[HSE06 with spin-orbit coupling] Ge₂As₂Te₅ (Cm): overall share of the conduction edge's spins on one axis in HSE06 = 91 %, valley splitting of the valence edge in HSE06 = 77 meV, excess of the least direct gap over the band gap with spin-orbit coupling in HSE06 = 0.26 eV
[HSE06 with spin-orbit coupling] (NH₄)₃Pb₃BiTe₄F₄ (R3m): overall share of the conduction edge's spins on one axis in HSE06 = 50 %, valley splitting of the valence edge in HSE06 = 0.000 meV, excess of the least direct gap over the band gap with spin-orbit coupling in HSE06 = 0.00 eV